Crystal  Symmetry  System  Functional  Remark  Segregation energy per La atom from the bulk to the relaxed fracture surface (negative for an embrittler) [eV]  Relative shift of the relaxed separation work from the pure-crystal value [%]
Rh  Fm-3m  cleavage through a sheet of La on Rh sites in the (111) plane, 4.0 La per nm² or 1 per 4 primitive cells of the plane, neutral cell, cut between atomic planes 2.19 Å apart  RPBE on rescaled r2SCAN geometries  the same calculation in r2SCAN missed its lab check; may be of another magnetic state  -2.67  -45.6